First-principles data

- NaKMg2BiSb (Aem2): optPBE-vdW formation enthalpy -0.53 eV per atom
- FeIr3 (Pm-3m), +1.6% axial strain along [001] at fixed cross-section: r2SCAN meta-GGA DOS within ~0.4 eV of E_F 0.952 states/eV per atom, maximum local spin moment 3.228 μ_B, E_strain 4.707 meV/atom, axial stress under uniaxial loading (tensile positive) 6.840 GPa
- YZn2Al (P63/mmc): DFT (PBEsol) elastic stiffness c33 102.2 GPa, elastic stiffness c44 60.56 GPa, Poisson's ratio ν_H in the Hill approximation 0.255, speed of sound (longitudinal, polycrystalline) 5.056 km/s, v_t (polycrystal) 2.899 km/s, Debye temperature Θ_D from the average sound velocity 363.4 K
- MgLa2MoO6 (R-3): r2SCAN meta-GGA mass density 6.545 g/cm^3, average nearest-neighbor distance 2.100 Å, unit-cell edge length a 5.679 Å, c-axis length 13.46 Å, average nearest-neighbor distance at the 6-coordinate Mo site 2.024 Å
- CsScMnCl6 (P312), on the lattice of CsScMnBr6: HSE06 hybrid DFT magnetic moment 0.56 μ_B/atom
- TaMn2Ga (Fm-3m): BEEF-vdW DOS within ~0.2 eV of E_F 0.825 states/eV per atom, ⟨v_F⟩ 2.005 10⁵ m/s, spin polarisation near the Fermi level -94.98 %, maximum local spin moment 1.194 μ_B
- Li2CdSTe (P3m1): HSE06 hybrid DFT computed smallest direct gap 2.489 eV
- BaCa2ZnSnSiO8 (P3): MACE-MPA-0 (machine-learned potential) formation enthalpy -2.52 eV per atom